{"formula": "interstitial H near the SiO2/Si0.5Ge0.5(001) interface, with the Si0.5Ge0.5 strained to Si", "case": "5.4 Å into the amorphous SiO2 from interface 1, bonded to 1 O at charge +1, bonded to 1 Si at charge -1", "xc": "r²SCAN", "remark": "one site in one model; its depth differs with its charge; the same calculation in HSE06 missed its lab check", "energy of the +1/-1 transition level relative to the valence-band edge of Si0.5Ge0.5 [eV]": 0.14}